First-principles data

- Sn6Mg5Y (C2/m, No. 12): DFT (r2SCAN) PDOS(EF) of yttrium 4d orbitals per eV per atom of Y 0.99, PDOS(EF) of tin 5s orbitals per eV per atom of Sn 0.058, PDOS(EF) of tin 5p orbitals per eV per atom of Sn 0.40
- Ta2Nb2Pd (Fmmm): DFT (r2SCAN) PDOS(EF) of tantalum 5d orbitals per eV per atom of Ta 1.09, PDOS(EF) of niobium 4d orbitals per eV per atom of Nb 1.05, PDOS(EF) of palladium 4d orbitals per eV per atom of Pd 0.31
- AlZnPt2Y (I-4m2, No. 119): DFT (r2SCAN) PDOS(EF) of yttrium 4d orbitals per eV per atom of Y 0.64, PDOS(EF) of platinum 5d orbitals per eV per atom of Pt 0.20, PDOS(EF) of zinc 3d orbitals per eV per atom of Zn 0.011, PDOS(EF) of aluminum 3p orbitals per eV per atom of Al 0.42
- V3C2P (P63/mmc, No. 194): DFT (r2SCAN) PDOS(EF) of vanadium 3d orbitals per eV per atom of V 1.18, PDOS(EF) of carbon 2p orbitals per eV per atom of C 0.12, PDOS(EF) of phosphorus 3p orbitals per eV per atom of P 0.13
- Ga4Zn3Sr2Ge (P-4m2, No. 115): DFT (r2SCAN) PDOS(EF) of strontium 4d orbitals per eV per atom of Sr 0.32, PDOS(EF) of zinc 3d orbitals per eV per atom of Zn 0.013, PDOS(EF) of gallium 4s orbitals per eV per atom of Ga 0.046, PDOS(EF) of gallium 4p orbitals per eV per atom of Ga 0.40, PDOS(EF) of germanium 4s orbitals per eV per atom of Ge 0.068, PDOS(EF) of germanium 4p orbitals per eV per atom of Ge 0.24
- PtMoNb14 (P4/mmm, No. 123): DFT (r2SCAN) PDOS(EF) of niobium 4d orbitals per eV per atom of Nb 0.77, PDOS(EF) of molybdenum 4d orbitals per eV per atom of Mo 0.69, PDOS(EF) of platinum 5d orbitals per eV per atom of Pt 0.18
- Sc5CaSe6 (C2/m, No. 12): DFT (r2SCAN) PDOS(EF) of calcium 3d orbitals per eV per atom of Ca 0.24, PDOS(EF) of scandium 3d orbitals per eV per atom of Sc 1.01, PDOS(EF) of selenium 4p orbitals per eV per atom of Se 0.057
- CoYSi (Pnma, No. 62): DFT (r2SCAN) PDOS(EF) of yttrium 4d orbitals per eV per atom of Y 0.62, PDOS(EF) of cobalt 3d orbitals per eV per atom of Co 0.88, PDOS(EF) of silicon 3p orbitals per eV per atom of Si 0.41
- In5P3Te3 (Pmm2, No. 25): r2SCAN+rVV10 PDOS(EF) of indium 5s orbitals per eV per atom of In 0.00, PDOS(EF) of indium 5p orbitals per eV per atom of In 0.00, PDOS(EF) of phosphorus 3p orbitals per eV per atom of P 0.00, PDOS(EF) of tellurium 5s orbitals per eV per atom of Te 0.00, PDOS(EF) of tellurium 5p orbitals per eV per atom of Te 0.017
- IrMoTaZr (F-43m, No. 216): DFT (r2SCAN) PDOS(EF) of zirconium 4d orbitals per eV per atom of Zr 0.19, PDOS(EF) of tantalum 5d orbitals per eV per atom of Ta 0.21, PDOS(EF) of molybdenum 4d orbitals per eV per atom of Mo 0.24, PDOS(EF) of iridium 5d orbitals per eV per atom of Ir 0.14
- Rh9FeW2 (P4/mmm, No. 123): DFT (r2SCAN) PDOS(EF) of tungsten 5d orbitals per eV per atom of W 0.35, PDOS(EF) of iron 3d orbitals per eV per atom of Fe 0.42, PDOS(EF) of rhodium 4d orbitals per eV per atom of Rh 0.53
- Pd12Cr3Mg (P4/mmm, No. 123): DFT (r2SCAN) PDOS(EF) of chromium 3d orbitals per eV per atom of Cr 1.58, PDOS(EF) of palladium 4d orbitals per eV per atom of Pd 1.10
- GdCI (C2/m): r2SCAN+rVV10 PDOS(EF) of gadolinium 5d orbitals per eV per atom of Gd 0.34, PDOS(EF) of gadolinium 4f orbitals per eV per atom of Gd 0.048, PDOS(EF) of carbon 2p orbitals per eV per atom of C 0.19, PDOS(EF) of iodine 5p orbitals per eV per atom of I 0.040
- TlRuMgTh2 (P21/m, No. 11): DFT (r2SCAN) PDOS(EF) of thorium 6d orbitals per eV per atom of Th 0.72, PDOS(EF) of thorium 5f orbitals per eV per atom of Th 0.19, PDOS(EF) of ruthenium 4d orbitals per eV per atom of Ru 0.25, PDOS(EF) of thallium 6s orbitals per eV per atom of Tl 0.023, PDOS(EF) of thallium 6p orbitals per eV per atom of Tl 0.42
- Co5Pr2B2 (Cmcm, No. 63): DFT (r2SCAN) PDOS(EF) of praseodymium 5d orbitals per eV per atom of Pr 0.30, PDOS(EF) of cobalt 3d orbitals per eV per atom of Co 0.56, PDOS(EF) of boron 2p orbitals per eV per atom of B 0.17
- CuPd6As (I4/mmm, No. 139): DFT (r2SCAN) PDOS(EF) of palladium 4d orbitals per eV per atom of Pd 0.51, PDOS(EF) of copper 3d orbitals per eV per atom of Cu 0.11, PDOS(EF) of arsenic 4s orbitals per eV per atom of As 0.10, PDOS(EF) of arsenic 4p orbitals per eV per atom of As 0.39
- CoTiZr (Imma, No. 74): DFT (r2SCAN) PDOS(EF) of zirconium 4d orbitals per eV per atom of Zr 0.69, PDOS(EF) of titanium 3d orbitals per eV per atom of Ti 0.75, PDOS(EF) of cobalt 3d orbitals per eV per atom of Co 0.37
- CaMn6P4 (P-6m2): DFT (r2SCAN) PDOS(EF) of calcium 3d orbitals per eV per atom of Ca 0.20, PDOS(EF) of manganese 3d orbitals per eV per atom of Mn 0.66, PDOS(EF) of phosphorus 3p orbitals per eV per atom of P 0.18
- AlTm2Si2 (Immm, No. 71): DFT (r2SCAN) PDOS(EF) of thulium 5d orbitals per eV per atom of Tm 0.71, PDOS(EF) of aluminum 3p orbitals per eV per atom of Al 0.15, PDOS(EF) of silicon 3p orbitals per eV per atom of Si 0.20
- NiMn3Sc2 (P63/mmc, No. 194): DFT (r2SCAN) PDOS(EF) of scandium 3d orbitals per eV per atom of Sc 0.91, PDOS(EF) of manganese 3d orbitals per eV per atom of Mn 0.59, PDOS(EF) of nickel 3d orbitals per eV per atom of Ni 0.35
- Ni2Ca3O7 (Cmc21, No. 36): r2SCAN+U PDOS(EF) of calcium 3d orbitals per eV per atom of Ca 0.014, PDOS(EF) of nickel 3d orbitals per eV per atom of Ni 0.044, PDOS(EF) of oxygen 2p orbitals per eV per atom of O 0.21
- Al3Ir2CoZrHf2 (Amm2, No. 38): DFT (r2SCAN) PDOS(EF) of hafnium 5d orbitals per eV per atom of Hf 0.51, PDOS(EF) of zirconium 4d orbitals per eV per atom of Zr 0.59, PDOS(EF) of cobalt 3d orbitals per eV per atom of Co 0.46, PDOS(EF) of iridium 5d orbitals per eV per atom of Ir 0.42, PDOS(EF) of aluminum 3p orbitals per eV per atom of Al 0.34
- InAgBa2 (P4/mmm, No. 123): DFT (r2SCAN) PDOS(EF) of barium 5d orbitals per eV per atom of Ba 0.72, PDOS(EF) of silver 4d orbitals per eV per atom of Ag 0.019, PDOS(EF) of indium 5s orbitals per eV per atom of In 0.044, PDOS(EF) of indium 5p orbitals per eV per atom of In 0.90
- Ag4SeF (P21/m, No. 11): DFT (r2SCAN) PDOS(EF) of silver 4d orbitals per eV per atom of Ag 0.085, PDOS(EF) of selenium 4p orbitals per eV per atom of Se 0.71, PDOS(EF) of fluorine 2p orbitals per eV per atom of F 0.043